Computed values

bixbyite In₂O₃, Zn_{In} defect, charge 0, spin 1/2, on the In site with 6 O at a mean 2.19 Å, about C2 symmetry, nucleus: In with 6 O at 2.12 to 2.24 Å, 4.93 Å from the atom with the most spin, mean of 2 alike by PBEsol on HSE06 geometries (remark: a lower, rearranged state exists; the isotropic part lacks core polarization) => isotropic part of the ¹¹⁵In hyperfine interaction -13.7 MHz, anisotropic ¹¹⁵In hyperfine interaction constant b (A∥ = a + 2b) 0.73 MHz
InGaZnO₄ (P2/m), Al_{Zn}-N_{O}, Ga and Zn ordered in rows, charge +1, spin 1/2, on the O site with 2 Ga and 2 Zn at a mean 2.03 Å, about Cs symmetry, nucleus: In with 6 O at 2.15 to 2.23 Å, 3.19 Å from the atom with the most spin by PBEsol on HSE06 geometries (remark: the isotropic part lacks core polarization) => isotropic part of the ¹¹⁵In hyperfine interaction -4.47 MHz, anisotropic ¹¹⁵In hyperfine interaction constant b (A∥ = a + 2b) -0.09 MHz